Within HSE06, NiVO(PO4)2 (Pnma, no. 62) is found to have a sizes of the largest moments within atomic spheres (Ni) of 1.75 μB and a sizes of the largest moments within atomic spheres (O) of 0.43 μB.

K3InF7 (Cm, no. 8) was studied in HSE06, where its sizes of the largest moments within atomic spheres (F) equals 0.48 μB.

Within HSE06, K4PtAs2 (R-3m) is found to have a sizes of the largest moments within atomic spheres (Pt) of 0.53 μB and a sizes of the largest moments within atomic spheres (As) of 0.20 μB.

Within HSE06, TlSn2VBr8 (P-1, no. 2) is found to have a sizes of the largest moments within atomic spheres (V) of 1.83 μB.